Calculated properties

With DFT-HSE06, we obtain for K$_2$BaMoWO$_8$ (R3m, no. 160) a calculated electronic band gap of 6.31 eV. With DFT-HSE06, we obtain for Na$_2$Ga$_2$OSe$_3$ (C2, no. 5) a calculated electronic band gap of 2.70 eV. Calculations on CsAg$_2$F$_3$ (Immm, no. 71) with evGW0@r2SCAN yield a calculated electronic band gap of 3.07 eV. With DFT-HSE06, we obtain for InAl3N2P2 (P3m1) a calculated electronic band gap of 0.39 eV. With DFT-r2SCAN, we obtain for NbVO$_5$ (Pmn2$_1$, no. 31) (+1.6% (001) biaxial strain) a calculated electronic band gap of 2.16 eV. Calculations on Lu2BiSbO6 (R3) (+1% biaxial strain in the (0001) plane) with SCAN0 yield a calculated electronic band gap of 5.03 eV. Calculations on HfTi2S5Se (P3m1) (on the lattice of HfZr2S5Se) with rVV10 (remark: doubtful: the gap is so narrow that the bands may be crossed or inverted) yield a calculated electronic band gap of 0.11 eV. With DFT-HSE06, we obtain for η-Ti$_3$N$_2$ (R$\bar{3}$m, no. 166) (under 15 GPa) a calculated electronic band gap of 0.00 eV.